Cl diffusion along the coincidence interface of Ir(111) with Si-terminated 3C-SiC(111), matched at 4:3 surface cells, rotated by 30°, SiC strained by 1.9% and 1.9% by RPBE (remark: the same calculation in r2SCAN missed its lab check; an idealized interface) → segregation energy from the energetically most favorable site in bulk iridium (negative if exothermic) -2.25 eV
intergranular diffusion of S along the Σ9 (114)[1-10] symmetric tilt boundary in fcc Ir by RPBE (remark: the same calculation in r2SCAN missed its lab check) → segregation energy from the energetically most favorable site in bulk iridium (negative if exothermic) -1.49 eV
Zr diffusion along the coincidence interface of Ir(111) with Ti-terminated TiN(111), matched at 16:13 surface cells, rotated by 13.9°, TiN strained by 0.8% and 0.8% by DFT-PBEsol (remark: the same calculation in r2SCAN missed its lab check; an idealized interface; metastable, as the host can rebuild around the defect) → segregation energy from the energetically most favorable site in bulk iridium (negative if exothermic) -0.03 eV